crystal	system	functional	remark	pre-reactive complex energy relative to the separated reactants (free molecule and empty glass) [eV]
AlN in non-crystalline form	reaction Al-N + NH3 → Al-NH2 + H-N of one molecule with one Al-N bond, for one 1.9 Å bond chosen as representative, with 4 N around the Al under attack and 4 Al around the leaving N, at 112°, 116° and 121° to the bond	r²SCAN+rVV10	not checked against measurements; a learned potential made the glass; other bonds change too; the search is unsure in glasses with a metal	4.06
amorphous SiBCN with 8 at.% H (Si$_{28}$B$_{24}$N$_{54}$C$_{8}$H$_{10}$ model)	reaction Si-C + H2 → Si-H + H-C of one molecule with one Si-C bond, site selected as typical, Si–C distance 1.96 Å, first shell of 3 N and 1 C for the attacked Si, 1 B and 3 Si for the leaving C, Si–C–neighbor angles 80°, 108°, 134°	r²SCAN+rVV10	not checked against measurements; the glass is a bond-switching model; this glass's gap and easiest reactions may be those of defects	2.57